DFT results

ScZnGaAl (space group Pmmm) by PBEsol → VRH Poisson's ratio 0.198, isotropic aggregate V_P 5.885 km s⁻¹, polycrystalline shear wave velocity 3.612 km s⁻¹, elastic-constant Debye temperature T_D 468.5 K
HfAu3S4 (space group P-43m) by vdW-DF2 → VRH Poisson's ratio 0.358, isotropic aggregate V_P 2.371 km s⁻¹, polycrystalline shear wave velocity 1.114 km s⁻¹, elastic-constant Debye temperature T_D 119.2 K
SrYIr4 (space group F-43m) by PBEsol → VRH Poisson's ratio 0.339, isotropic aggregate V_P 4.429 km s⁻¹, polycrystalline shear wave velocity 2.187 km s⁻¹, elastic-constant Debye temperature T_D 278.8 K